binary-encounter-Bethe (BEB) theory on G0W0 levels//ωB97X-D3(BJ) predicts that gaseous ZrF4 (name: zirconium tetrafluoride) (remark: not checked against measurements) has a total electron-impact ionization cross section at 20 eV of 1.24 Å², a total electron-impact ionization cross section at 30 eV of 3.71 Å², a total electron-impact ionization cross section at 50 eV of 6.41 Å², a total electron-impact ionization cross section at 70 eV of 7.67 Å², a total electron-impact ionization cross section at 100 eV of 8.30 Å² and a total electron-impact ionization cross section at 200 eV of 7.69 Å².